| Crystal | Symmetry | Case | Method | Remark | Result |
|---|---|---|---|---|---|
| Si vacancy with added 3 H near the interface of pseudomorphic Si0.75Ge0.25 on Si(001) | - | Si side of interface 1, d = 3.4 Å | HSE | one site in one model; one charge is only metastable; this method missed its lab check | transition level above valence band of Si0.75Ge0.25 (+1/0) -0.08 eV |
| monoclinic hafnium oxide | - | (C(O) + Sr(Hf)) complex, energetically preferred configuration in each charge state | HSE | the pair may not be bound; its two charges lie on unlike sites or axes; not checked against measurements | transition level above valence band (-2/-3) 3.97 eV; pressure coefficient of the transition level's height above the valence band (-2/-3) 18 meV/GPa; pressure coefficient of the transition level's depth below the conduction band (-2/-3) -18 meV/GPa |
| surface reaction Rh(CH2CHCH2)3* + O* ⟶ Rh(CH2CHCH2)2* + CH2CHCH2O* on the Rh(111) slab | - | - | rev-vdW-DF2 | this method puts whole depositions too far uphill | reaction energy (each species adsorbed separately) -1.26 eV |
| oxidation of the germanium model compound Ge(OH)2F–GeH3 at its Ge–Ge bond with AcOOH in water | - | alternative path (not the lowest found) via multi-step oxidation, 3 extra explicit waters, 1 M etchant | PBE0-D3(BJ)/SMD//B3LYP-D4 | this method missed its lab check; ωB97M-V's barriers for Ge and SiGe are far above those from measured etch rates | Gibbs energy barrier at 25 °C (largest rise from the reactants or any minimum reached first) 88.3 kJ/mol |
| amorphous Ga-Zn oxide (Ga:Zn = 1:1) | - | O vacancy holding one H (charge +1) | r²SCAN | not checked against measurements; a learned potential made the glass; with the core hole its sign may differ; some sites include a lasting rearrangement of the glass | scatter (1σ) of the initial-state O 1s binding-energy shift (among 24 sites, each averaged over the O within 4 Å of the defect, relative to the same atoms without it) 0.10 eV |
| amorphous multicomponent oxide with In, Ga and Zn cations in a mole ratio of 4:1:1 | - | O atom (bonded to 4 In; 3.57 Å from the defect) at an O vacancy (charge +2; the missing O was bonded to 3 In and 1 Ga; nearest metals Ga at 2.3 Å, In at 2.6 Å, In at 2.6 Å, In at 2.6 Å and Zn at 2.7 Å) | r²SCAN | such values missed their lab check; a learned potential made the glass | quadrupole coupling C_Q of ¹⁷O 2.85 MHz; field-gradient asymmetry η 0.59 |
| corundum (alumina) | - | (Ga(Al) + V(Al)) complex, charge -2, spin 1/2, about C1 symmetry, nucleus: Ga with 6 O at 1.81 to 2.19 Å, part of the defect, 4.13 Å from the atom with the most spin | r²SCAN on HSE06 geometries | the isotropic part lacks core polarization; in a test radical the isotropic part was over 25% off the all-electron value | isotropic ⁶⁹Ga hyperfine coupling a -5.21 MHz; axial ⁶⁹Ga hyperfine coupling b (A∥ = a + 2b) 0.53 MHz |
| 2H-aluminum nitride | - | (Ti(Al) + Y(Al)) complex, charge +1, atom: Y with 5 N at 2.15 to 2.96 Å, part of the defect | HSE06 ΔSCF on r²SCAN geometries | such values missed their lab check, which had only other elements | core-level Y 3d binding-energy shift (relative to Y on Al's site at charge 0) 0.64 eV |
| InGaZnO4 (IGZO) | P2/m | (Hf(In) + Li(Zn)) complex, Ga and Zn ordered in rows, charge +1, spin 1/2, on the In site with 6 O at a mean 2.19 Å, about C1 symmetry, nucleus: Ga with 5 O at 1.86 to 2.11 Å, 1.97 Å from the atom with the most spin, the lower in isotropic coupling's size of 2 such | r²SCAN on HSE06 geometries | - | quadrupole coupling eQVzz/h of ⁶⁹Ga 18.2 MHz; net spin on the atom (in its Voronoi cell) -0.009 electrons |
| shorted metal-ferroelectric-metal structure of Pca2_1 Hf0.5Zr0.5O2(001) with Ti-terminated TiN(111) as top and bottom electrodes | - | 8 cation planes thick, ordered alloy, rock-salt TiN strained to fit the film, single domain, polarization counted from cubic fluorite, with Al in place of all the outermost cations and 1/2 O removed for each outermost cation at its top interface, polarized away from the top interface | PBEsol on r²SCAN+rVV10 geometries | not checked against measurements; the film became distorted at an interface; the reference film became distorted at an interface | shift of the top interface's electron barrier from the stoichiometric interface's 0.57 eV |
| polar orthorhombic (space group No. 29) Hf0.5Zr0.5O2 co-substituted with La (6.25% of cation sites) and Gd (6.25% of cation sites) plus compensating O-site vacancies (3.12% of O sites) | - | zero external stress, one Hf14Zr14La2Gd2O62 SQS supercell, one domain, index 1 for the long axis and 3 for the polar axis, pointing along P relative to fluorite | HSE | not checked against measurements | piezoelectric constant e33 -0.75 C/m²; piezoelectric constant e31 -0.79 C/m²; piezoelectric constant e32 -0.98 C/m²; piezoelectric constant e15 0.05 C/m²; piezoelectric constant e24 0.60 C/m² |
| monoclinic gallium oxide | - | (Li(Ga) + Si(Ga)) complex, charge +1, spin 1, on the Ga site with 4 O at a mean 1.84 Å and the Ga site with 4 O at a mean 1.84 Å, about C1 symmetry, nucleus: O with 2 Ga at 1.90 to 2.01 Å and 1 Li at 1.95 Å, 2.95 Å from the atom with the most spin | HSE | - | net p spin on the atom (in its PAW sphere) 0.674 electrons |